| compound | system | method | remark | est. post-escape outward K.E. of Al₂O (recoil energy 6.105 eV) [eV] | est. post-escape outward K.E. of Al₂O (recoil energy 7.485 eV) [eV] | est. post-escape outward K.E. of Al₂O (recoil energy 8.539 eV) [eV] |
|---|---|---|---|---|---|---|
| (110) surface of aluminum, initially bare, with 1.1 oxygen atoms added per square nanometer | recoil ejection of AlO from the surface, kick along the outward normal to the group AlO as a whole with ligands that it shared with its neighbours, which has 6 Al-Al and 2 O-Al bonds to the surface and whose Al lies 0.43 Å below the highest atom, 0.90 nm² cell at 0 K | r2SCAN molecular dynamics | not checked against measurements | 0.16 | 0.93 | 1.57 |